Simulation summary

PBEsol gives trigonal SrSn2Te3 (space group P-3m1) an elastic constant C13 of 33.82 GPa, an elastic constant C33 of 65.18 GPa, an elastic constant C44 of 40.93 GPa, a Poisson's ratio (Hill average) of 0.254, a longitudinal speed of sound in a polycrystal of 3.586 km/s and a transverse speed of sound in a polycrystal of 2.058 km/s.